Simulation summary

| Crystal | Space group | Case | Method | Remark | Result |
|---|---|---|---|---|---|
| Rh | Fm-3m | B step (close-packed, with a triangular microfacet) on the (111) surface, unreconstructed, one layer high, from the vicinal (221) surface with terraces 7.7 Å wide, for the Rh atom with 11 neighbours within 3.20 Å | PBEsol | - | outward displacement from the bulk site (normal to the vicinal surface) 0.04 Å; mean change in its bond lengths from the bulk -0.2 %; centre of its occupied d states (relative to the Fermi level) -2.91 eV |
| RuAl (ruthenium aluminide) | No. 221 | (210) surface, relaxed 1×1 slab with Ru and Al terminations, thickness 16.0 Å, interlayer spacing at the cut 0.67 Å, Al-terminated surface, Ru at a depth of 1.77 Å from the outermost atom | r2SCAN | r2SCAN probably overstates the clean faces' magnetism | outward displacement from the bulk site 0.06 Å; lateral displacement from the bulk site 0.01 Å; Bader charge -2.36 e; shortest Ru-Al distance 2.478 Å; atomic magnetic moment 0.00 μB |
| Cu (copper) | No. 225 | open [11-2] step on the (111) surface, 11-fold coordinated Cu atom (neighbors within 3.03 Å) on the stepped (354) surface with 10.1 Å wide terraces and unreconstructed single-layer steps | PBEsol | - | outward displacement from the bulk site (normal to the vicinal surface) 0.04 Å; mean change in its bond lengths from the bulk -0.1 %; centre of its occupied d states (relative to the Fermi level) -2.81 eV |
| CaF2 (calcium fluoride) | No. 225 | (311) surface, fluorite-type structure, 16.4 Å slab, relaxed in the 1×1 cell, a corrugated cut whose sides interlock by 0.82 Å, with F outermost on both sides, for the F atom 2.43 Å below the outermost atom | r2SCAN | - | outward displacement from the bulk site -0.12 Å; lateral displacement from the bulk site 0.08 Å; Bader charge -0.84 e; shortest F-Ca distance 2.232 Å |
| NiSi2 | - | A step (close-packed, with a square microfacet) on the (111) surface, fluorite structure, unreconstructed, terrace ending in a whole Si-Ni-Si layer, one layer high, from the vicinal (113) surface with terraces 5.5 Å wide, lowest-energy edge termination in PBEsol at midway chemical potentials, whose least coordinated atom is Si with 5 neighbours, stoichiometric, for the Si atom with 9 neighbours within 2.80 Å | PBEsol | - | outward displacement from the bulk site (normal to the vicinal surface) 0.05 Å; mean change in its bond lengths from the bulk 0.6 % |
| Ru (ruthenium) | No. 194 | (10-10) surface, Ru atom 2.22 Å beneath the top atom of a relaxed 1×1 slab, 16.4 Å thick, cleaved across a 1.56 Å interlayer gap | r2SCAN | r2SCAN probably overstates the clean faces' magnetism | outward displacement from the bulk site 0.02 Å; lateral displacement from the bulk site 0.00 Å; Bader charge 0.06 e; shortest Ru-Ru distance 2.601 Å; atomic magnetic moment 0.03 μB |
| WSi2 | - | step along [3-31] on the (110) surface, C11b structure, unreconstructed, one layer high, from the vicinal (3 2 -3) surface with terraces 5.7 Å wide, for the W atom with 6 neighbours within 3.13 Å | PBEsol | - | outward displacement from the bulk site (normal to the vicinal surface) -0.15 Å; mean change in its bond lengths from the bulk -3.8 %; centre of its occupied d states (relative to the Fermi level) -2.27 eV |
| Al3Sc (scandium trialuminide) | - | type A step (close-packed edge, {100}-type riser) between (111) terraces, L12 structure, unreconstructed, one layer high, from the vicinal (223) surface with terraces 11.6 Å wide, second lowest-energy edge termination in PBEsol at midway chemical potentials, whose least coordinated atom is Al with 7 neighbours, with 0.33 fewer Sc atoms per period than the crystal and its terraces would have, mean over the Sc atoms with 9 neighbours within 3.46 Å | PBEsol | - | outward displacement from the bulk site (normal to the vicinal surface) -0.03 Å; mean change in its bond lengths from the bulk -0.9 %; centre of its occupied d states (relative to the Fermi level) -1.43 eV |
| Al (aluminum) | No. 225 | close-packed B-type step (triangular microfacet) on the (111) surface, 7-fold coordinated Al atom (neighbors within 3.41 Å) on the stepped (331) surface with 5.7 Å wide terraces and unreconstructed single-layer steps | PBEsol | - | outward displacement from the bulk site (normal to the vicinal surface) -0.09 Å; mean change in its bond lengths from the bulk -1.4 % |
| CoSi2 (cobalt disilicide) | - | close-packed B-type step (triangular microfacet) on the (111) surface, fluorite structure, unreconstructed, terraces terminated by a complete Si-Co-Si trilayer, single-layer step, from vicinal (331) with terrace width 7.6 Å, third most stable edge termination in PBEsol at mid-range chemical potentials, lowest-coordinated atom 4-fold Co, Si deficit of 1 per period relative to bulk plus terraces, for the 6-fold coordinated Co atom (2.76 Å cutoff) | PBEsol | - | outward displacement from the bulk site (normal to the vicinal surface) 0.05 Å; mean change in its bond lengths from the bulk 0.2 %; centre of its occupied d states (relative to the Fermi level) -1.96 eV |
| GaSb (gallium antimonide) | No. 216 | (110) surface, 19.5 Å thick slab, relaxed (1×1) surface cell, cleaved between planes 2.17 Å apart, both surfaces terminated by Ga and Sb, Sb atom 2.46 Å below the topmost atom | r2SCAN | - | outward displacement from the bulk site -0.03 Å; lateral displacement from the bulk site 0.02 Å; Bader charge -0.37 e; shortest Sb-Ga distance 2.621 Å |